DFT results

## OsAl in Pm-3m, isolated [111] wire in vacuum, 0.81 nm in diameter,, 20 atoms per unit cell, composition Al10Os10
PBEsol on rescaled r2SCAN geometries results
remark: partly reconstructed from the ideal cut; functionals differ widely on its moments
density of states at the Fermi level: 0.749 states/(eV atom)

## titanium disilicide (TiSi2) in Fddd, free-standing (010) slab, 1.24 nm thick,, a < b < c, 18 atomic layers thick, both surfaces Si-terminated and cut 0.72 Å above the next Ti layer, ordered O adlayer of 4.9 atoms/nm² on the top surface
PBEsol on rescaled r2SCAN geometries results
density of states at the Fermi level (per atom of the conductor): 0.413 states/(eV atom)